{"compound": "Al2MgSe4", "space_group": "I-42m", "method": "TASK", "orientationally averaged effective hole mass (harmonic average) [m_e]": 1.213}
{"compound": "BaTlS6I", "space_group": "P-6m2", "method": "DFT-PBEsol", "volume per atom [Å3/atom]": 30}
{"compound": "Pd2Pt", "space_group": "Cmcm", "system": "-4.5% strain applied along the [001] axis", "method": "PET-OMat-S (machine-learned potential)", "wavenumber of the lowest-lying optical phonon at the Brillouin zone centre (negative if imaginary) [cm^-1]": 85.20}
{"compound": "Al8Nb3Y", "space_group": "R3m", "method": "DFT-PBEsol", "room-temperature resistivity [μΩ·cm]": 68}
{"compound": "C2F6O3", "space_group": "P-1", "system": "under 4.5 GPa", "method": "HSE06+D3(BJ)", "remark": "without LO-TO splitting", "top zone-centre optical mode [cm^-1]": 1347}
{"compound": "AgRuW2", "space_group": "Cmmm", "method": "optB88-vdW", "remark": "doubtful", "mean Fermi velocity ⟨vF⟩ [10⁵ m/s]": 4.446}
{"compound": "NiCuAl", "space_group": "Cmcm", "system": "-2.4% biaxial strain in the (010) plane", "method": "PET-OMat-S (machine-learned potential)", "elastic strain energy [meV atom⁻¹]": 12.96, "average in-plane stress (tensile positive) [GPa]": -7.440}
{"compound": "Ti2LaSi2C", "space_group": "P4/mmm", "method": "DFT-PBEsol", "volume per atom [Å3/atom]": 17}
{"compound": "B3N2As", "space_group": "C222", "method": "GFN1-xTB (tight binding)", "B0 [GPa]": 260}
{"compound": "InHfTaC", "space_group": "P-6m2", "method": "PET-MAD-S 1.6 (machine-learned potential)", "volume per atom [Å3/atom]": 17}
{"compound": "MgZn2S3", "space_group": "P3m1", "system": "-0.5% biaxial strain in the (0001) plane", "method": "PET-OMat-S (machine-learned potential)", "elastic strain energy [meV atom⁻¹]": 0.430, "average in-plane stress (tensile positive) [GPa]": -0.652}
{"compound": "InGe2SbSe5", "space_group": "P3m1", "method": "r2SCAN+rVV10", "wavenumber of the lowest-lying optical phonon at the Brillouin zone centre (negative if imaginary) [cm^-1]": 29.93}
{"compound": "2H-BaNiO3", "space_group": "P63/mmc", "method": "DFT-PBEsol", "formation energy per atom [eV atom⁻¹]": -1.8}
{"compound": "SnB2TiS6", "space_group": "R-3", "system": "+1% biaxial strain in the (0001) plane", "method": "DFT (r2SCAN)", "calculated min. direct gap [eV]": 0.546}
{"compound": "InPS3", "space_group": "Cmc21", "method": "MACE-MPA-0+D3(BJ) (machine-learned potential)", "volume per atom [Å3/atom]": 21}
{"compound": "ZnSc2SiO6", "space_group": "R3", "method": "DFT-PBEsol", "remark": "without LO-TO splitting", "top zone-centre optical mode [cm^-1]": 702}